| compound | case | functional | mean in-plane Young's modulus of the sheet [N/m] |
|---|---|---|---|
| NbTeSe | 2D sheet | PET-OMat-S (machine-learned potential) | 38.56 |
| PtO2 | sheet | DFT-PBE | 132.3 |
| Zn2PCl | sheet | PBEsol+D3(BJ) | 56.46 |
| HgSnS2 | 2D sheet | DFT (LDA) | 25.01 |
| zirconium ditelluride | 2D sheet | CHGNet 0.3.0 (machine-learned potential) | 14.63 |
| SnSSe | 2D sheet | PET-MAD-S 1.6 (machine-learned potential) | 61.28 |
| germanium selenide | 2D sheet | WC | 46.57 |
| MoTe2 | sheet | RPBE | 73.29 |